r²SCAN+rVV10 gives Cu2CdSnTe2Se2 (C2) a crystal density of 5.96 g/cc, a decomposition energy (negative if stable) of 24 meV/atom and a cohesive energy of 3.26 eV per atom.